Ti<sub>4</sub>Sc<sub>7</sub>N<sub>12</sub> in P-1, (2-12) face by DFT-r2SCAN -> surface energy 1.28 J/m²
SnPbS<sub>2</sub> in Pmc2<sub>1</sub>, temperature: 600, bands: hse06, carriers: electrons, doping: 19 by AMSET without the carriers' screening of phonons (r2SCAN's bands fitted to HSE06's, with spin-orbit coupling) -> Seebeck coefficient with 10¹⁹ electrons per cm³ at 600 K by AMSET -224 μV/K, peak power factor with electrons at 600 K by AMSET 5.9 μW/(cm K²), peak power factor with electrons at 600 K by AMSET along the best axis 13.7 μW/(cm K²), ratio of the best axis's peak power factor with electrons at 600 K by AMSET to the worst axis's at that doping 4.8, peak figure of merit with electrons at 600 K for an assumed lattice 0.25
CoNi2Si6 in P-3m1 by DFT-r2SCAN -> shear modulus 88 GPa, Young's modulus 228 GPa
Mn<sub>2</sub>N in P4<sub>2</sub>/mnm by DFT-r2SCAN -> volume 11.4 Å³ per atom
WTiO<sub>5</sub> in I-4 by r2SCAN+U -> volume 12.7 Å³ per atom
Ta<sub>3</sub>TiCu<sub>3</sub>O<sub>11</sub> in C2 by r2SCAN+U -> volume 11.6 Å³ per atom
RuBe<sub>6</sub>O<sub>8</sub> in P-42m by DFT-HSE06 -> theoretical band gap 2.57 eV
AlTc<sub>3</sub>Mo<sub>2</sub>W in P4/mmm, (110) face by DFT-r2SCAN -> surface energy 2.85 J/m²
Sn<sub>3</sub>V<sub>2</sub>Ti<sub>3</sub> in P6<sub>3</sub>/mcm by DFT-r2SCAN -> shear modulus 57 GPa, Young's modulus 147 GPa
HfPd8 in I4/mmm by DFT-r2SCAN -> net moment 0.00 μB per atom
La2NiO4 in P42/ncm by r2SCAN+U (remark: without scattering by spins) -> lattice thermal conductivity along a at 300 K by the Boltzmann equation in r2SCAN+U 2.76 W/(m K), lattice thermal conductivity along b at 300 K by the Boltzmann equation in r2SCAN+U 2.76 W/(m K), lattice thermal conductivity along c at 300 K by the Boltzmann equation in r2SCAN+U 2.90 W/(m K), lattice thermal conductivity in its best direction at 300 K by the Boltzmann equation in r2SCAN+U 2.90 W/(m K), mean lattice thermal conductivity with one isotope of each element at 300 K by the Boltzmann equation in r2SCAN+U 2.82 W/(m K)
K<sub>4</sub>O<sub>2</sub>F<sub>2</sub> in Cmmm by the Bethe-Salpeter equation for an X-ray absorption spectrum (on r2SCAN's bands) -> cross-section at the first peak of the O K edge by the Bethe-Salpeter equation 5.41 Mb